First-principles data

Task: estimate the r²SCAN+rVV10 result for the reaction Se-Se + HCl → Se-Cl + H-Se of one molecule with one Se-Se bond in amorphous As2Se3 network (2 typical bonds, averaged) (remark: this method missed its lab check on reaction energies; a learned potential made the glass; many such bonds gave no path; includes a settling of the glass itself; at some sites it includes a settling of the glass itself).
Answer: ΔrE relative to the infinitely separated molecule and glass, negative if exoergic 0.63 eV